Computed values

Crystal, Symmetry, Theory, Volume [Å³/atom]
Bi2LaLiCs2, P3m1, r²SCAN, 51.3